Computed values

crystal  theory  minimum interfacial distance [Å]  interface dipole [eV]
Fm-3m Ni(100) on R-3m NaInSe2(10-11)  r2SCAN+rVV10  2.30  0.727